Calculated properties

OH⁻-induced rupture of the Si–Si bond in the model SiGe cluster Si(GeH3)(SiH3)(OH)-SiH3 in water, 3 further explicit waters, etchant at 1 mol/L, associative path by r2SCAN-D4/SMD//B3LYP-D4 (remark: this method missed its lab check) → activation free energy at 25 °C (largest rise from the reactants or any earlier minimum) 57.7 kJ mol⁻¹, log10 of the Eyring rate constant per bond (s⁻¹) at 25 °C and 1 M etchant 2.7